## Ti4Ir2Co (R-3m), neutral Co-on-Ir antisite, 28-atom cell, from the pure elements
BEEF-vdW results
remark: doubtful: it includes the strain energy of another functional's geometry
defect formation enthalpy ΔH<sub>f</sub>: 1.24 eV

## ordered Hf<sub>0.5</sub>Zr<sub>0.5</sub>N (No. 59), neutral vacancy on the N sublattice (V<sub>N</sub>), 32-atom supercell, elemental reference states
vdW-DF2 results
remark: doubtful: it includes the strain energy of another functional's geometry
defect formation enthalpy ΔH<sub>f</sub>: 3.63 eV

## Pd<sub>2</sub>SrSiAs (No. 107), neutral Pd self-interstitial (Pd<sub>i</sub>), 25-atom supercell, elemental reference states
DFT-PBEsol results
defect formation enthalpy ΔH<sub>f</sub>: 1.62 eV

## Nb<sub>2</sub>Ta<sub>2</sub>Ti<sub>3</sub>N<sub>7</sub> (No. 8), neutral vacancy on the Ta sublattice (V<sub>Ta</sub>) (site 1 of 2), 42-atom supercell, elemental reference states
DFT-r2SCAN results
defect formation enthalpy ΔH<sub>f</sub>: 2.61 eV

## Sn<sub>3</sub>Ge<sub>3</sub>STe<sub>5</sub> (No. 1), neutral vacancy on the Ge sublattice (V<sub>Ge</sub>) (next to 2 S and 4 Te), 24-atom supercell, elemental reference states
DFT-PBEsol results
defect formation enthalpy ΔH<sub>f</sub>: 0.30 eV

## Ti5Pd3 (P4/mmm), neutral Pd-on-Ti antisite (site 2 of 3), 32-atom cell, Ti-rich
DFT-PBEsol results
defect formation enthalpy ΔH<sub>f</sub>: 1.38 eV

## Al<sub>2</sub>CuTi<sub>3</sub> (No. 10), neutral vacancy on the Al sublattice (V<sub>Al</sub>) (site 2 of 3), 24-atom supercell, elemental reference states
DFT-HSE06 results
remark: doubtful: it includes the strain energy of another functional's geometry
defect formation enthalpy ΔH<sub>f</sub>: 3.05 eV

## Nb<sub>3</sub>ZrMg<sub>4</sub>N<sub>8</sub> (No. 166), neutral Zr-on-Mg antisite (Zr<sub>Mg</sub>) (site 1 of 2), 32-atom supercell, elemental reference states
optPBE-vdW results
defect formation enthalpy ΔH<sub>f</sub>: -1.37 eV